r2SCAN predicts that the (10-10) V3Cr3Ge2 surface (space group R32) (9.4 Å thick) has a surface energy of 2.81 J/m².
r2SCAN gives the (0001) surface of Fe6ZrGe4 (space group R-3m) (13.1 Å film) (remark: not the ground state) a surface energy of 1.51 J/m².
r2SCAN gives the (11-20) CsCaSbBr6 surface (space group P312) (14.7 Å thick) a surface energy of 0.15 J/m².
r2SCAN+rVV10 gives the (001) surface of Ti3Ga2N (space group P4132) (5.1 Å film) (remark: doubtful: it includes the strain energy of another functional's geometry) a surface energy of 2.39 J/m².